According to DFT (PBEsol), Ru substituting for Ir in L10 VIr [P4/mmm] (1 in 16) has a density of states within about 0.4 eV of the Fermi level of 1.078 states/eV per atom.
At the DFT (PBEsol) level, rock-salt LaTe [Fm-3m] shows a density of states within about 0.4 eV of the Fermi level of 0.655 states/eV per atom.
At the HSEsol level, a neutral Sn vacancy (4-fold site) in Ba<sub>2</sub>ScPd<sub>4</sub>Sn<sub>3</sub> [P-4m2, tetragonal] (supercell of 30 atoms) shows a density of states within about 0.4 eV of the Fermi level of 0.506 states/eV per atom.
According to HSE06 hybrid DFT, Sc3Ir2Zn [P4/mmm] has a density of states within about 0.4 eV of the Fermi level of 0.279 states/eV per atom.
At the HSE06 hybrid DFT level, a Sr atom occupying a Ba lattice site in Ba<sub>2</sub>Mg<sub>6</sub>In [C2/m, monoclinic] (substitution level 1/8) shows a density of states within about 0.4 eV of the Fermi level of 0.497 states/eV per atom.
According to DFT (PBEsol), a neutral Pd-on-Y antisite in Y<sub>2</sub>PdGa [Fm-3m, cubic] (supercell of 32 atoms) has a density of states within about 0.4 eV of the Fermi level of 0.672 states/eV per atom.
At the DFT (PBEsol) level, a neutral Mg-on-Ag antisite (8-fold site) in Mg3Ag4Al [R-3m] (32-atom cell) shows a density of states within about 0.4 eV of the Fermi level of 0.255 states/eV per atom.
At the r2SCAN+SOC level, a neutral vanadium vacancy in VMo<sub>7</sub> [R-3m, rhombohedral] (supercell of 32 atoms) shows a density of states within about 0.4 eV of the Fermi level of 0.581 states/eV per atom.